Computed values

Task: estimate the ωB97X-D3(BJ) result for the transition state of the gas-phase protolysis RuF5 + CH3CH(CH3)OH → Ru(CH3CH(CH3)O)F4 + HF (quartet path).
Answer: forming H–F bond length 1.05 Å and Mayer's bond order for the nascent hydrogen-fluorine bond 0.67